CFe2Ni (Cc) was studied in DFT (r2SCAN), where its total magnetic moment per atom equals 1.16 Bohr magnetons per atom. Within PBE+D2, a (0001) film of Mn3Sn (about 8 Å thick) is found to have a total magnetic moment per atom of 1.63 Bohr magnetons per atom. Within DFT (PBEsol), a (001) thin film of CeTe (cerium monotelluride) (ca. 12 Å thick, outermost tellurium exchanged for sulfur) is found to have a total magnetic moment per atom of 0.59 Bohr magnetons per atom. Within vdW-DF, the (110) surface of Co3Mn (Pmmm) (8.1 Å slab) is found to have a total magnetic moment per atom of 1.97 Bohr magnetons per atom. Within DFT (PBEsol), a (111) thin film of Cr (chromium) (ca. 11 Å thick, outermost chromium exchanged for iron) (remark: doubtful) is found to have a total magnetic moment per atom of 0.26 Bohr magnetons per atom. Within DFT (PBEsol), the (110) surface of CuNi (C2/m) (9.5 Å slab) is found to have a total magnetic moment per atom of 0.18 Bohr magnetons per atom. Within DFT (PBEsol), the (11-20) surface of KGdO2 (R-3m) (5.2 Å film) is found to have a total magnetic moment per atom of 1.75 Bohr magnetons per atom. Within DFT (LDA), a two-dimensional crystal of BrPV (P3m1) (2 layers thick) is found to have a total magnetic moment per atom of 0.33 Bohr magnetons per atom.